DFT results

zinc-blende GeSi (space group F-43m), Ru on Ge's site, ordered model, neutral by PBEsol (partly with r2SCAN force constants) + T-matrix and Boltzmann transport (remark: the same calculation in r2SCAN missed its lab check; from a small supercell, whose images affect the defect strongly; the real, disordered material conducts heat much less well) => defect density threshold for 10% suppression of κph at T = 300 K 1.3e+19 per cm³, defect density threshold for 50% suppression of κph at T = 300 K 2.1e+20 per cm³
a 3-atom Pt cluster on bare wurtzite ZnO(10-10), lowest form found, unreacted with the surface by rev-vdW-DF2 (remark: the same calculation in r2SCAN+rVV10 missed its lab check; rests on an intact structure that is metastable against reacting with the surface; the program warned about an electronic state; the flat form isn't level) => binding energy per atom relative to free atoms (positive = bound) 4.05 eV